- the third intermediate in the aqueous cleavage of the Y-O bond of YF2(H2O)-OY(OH)2(H2O) (a cluster model of Y2O3) by H2O2 (keeping its O-O bond), 3 further explicit waters, etchant at 1 mol/L, a path on which the metal first binds the new group; at this point: with the bond whole and a new group other than water on the metal: ωB97M-V/SMD//B3LYP-D4 Wiberg bond index of the Y–O bond to the leaving group 0.39, intrinsic atomic orbital (IAO) charge on the Y center 1.37 e, IAO partial charge of the leaving oxygen atom -0.87 e